DFT results

RbYSe2 [R-3m] | r2SCAN+rVV10 | enthalpy of formation -2.04 eV atom⁻¹
Rh1 Se2 Y4 [Cmcm, #63] | r2SCAN+rVV10 | enthalpy of formation -1.40 eV atom⁻¹
Ag1 O1 Zr3 [Cmcm, #63] | r2SCAN | enthalpy of formation -1.19 eV atom⁻¹
Al6 Mg1 O10 [Cm, #8] | r2SCAN | enthalpy of formation -3.23 eV atom⁻¹
In1 Te2 Y1 [Amm2, #38] | r2SCAN+rVV10 | enthalpy of formation -1.12 eV atom⁻¹
Au1 Pd1 Pt3 [C2/m, #12] | r2SCAN | enthalpy of formation 0.04 eV atom⁻¹
Ir1 Mg5 Pt4 [P4/mmm, #123] | r2SCAN | enthalpy of formation -0.78 eV atom⁻¹
Bi3 Co1 [P21/c, #14] | r2SCAN+rVV10 | enthalpy of formation 0.13 eV atom⁻¹
Ca1 Ni2 P4 [Fddd, #70] | r2SCAN | enthalpy of formation -0.70 eV atom⁻¹
Fe2 Ga2 V3 [R-3m, #166] | r2SCAN | enthalpy of formation -0.16 eV atom⁻¹
TiV5Mn4 [P4/mmm] | r2SCAN | enthalpy of formation -0.16 eV atom⁻¹
Gd1 Os2 Si2 [I4/mmm, #139] | r2SCAN | enthalpy of formation -0.76 eV atom⁻¹
Ag3 Ba2 Ga1 Ge4 [P-4m2, #115] | r2SCAN | enthalpy of formation -0.34 eV atom⁻¹
Eu1 Ge3 Rh1 [I4mm, #107] | r2SCAN | enthalpy of formation -0.67 eV atom⁻¹
Ga1 Pd2 Y1 [R-3m, #166] | r2SCAN | enthalpy of formation -0.86 eV atom⁻¹
Na1 Pu1 Rb1 S3 [P21/m, #11] | r2SCAN+rVV10 | enthalpy of formation -1.64 eV atom⁻¹